DFT results

[r2SCAN ΔSCF on r2SCAN+rVV10 geometries] amorphous InGaZnO₄ surface at a coverage of 6.9 OH per nm², surface Zn atom (bonded to 3 O, and to I of the adsorbate; 0.8 Å below the adsorbate-free surface's top heavy atom) beside reacted SiH2I2 (split into SiH2 (on O), I (on Zn) and I (on In)), coverage 0.86 per nm² (remark: its lab check passed, but had no case like this; one small patch, and a learned potential made the glass; the surface is metastable, as it has a lower form; its calibration, in a metal, may not carry over; other products may be lower): Zn 2p3/2 core-level binding energy (CLBE, from the surface's pre-adsorption vacuum level, aligned to one measured peak) = 1026.36 eV
[PBEsol ΔSCF on r2SCAN+rVV10 geometries] (0001)-oriented wurtzite-phase ZnO, surface-hydroxylated to 5.6 bridging OH groups/nm², surface Zn atom (bonded to 4 O; 1.2 Å below the adsorbate-free surface's top heavy atom; one of 3 alike) beside the adsorbed product of the step O-H* + InMe3 → O-InMe2* + CH4, coverage 0.92 per nm² (remark: its lab check passed, but had no case like this; the slab has an unscreened polarization field; the slab's own field lowers the top's lines by roughly 0.2 eV against the substrate's; its calibration, in a metal, may not carry over; the product may have lower forms): Zn 2p3/2 core-level binding energy (CLBE, from the surface's pre-adsorption vacuum level, aligned to one measured peak) = 1024.59 eV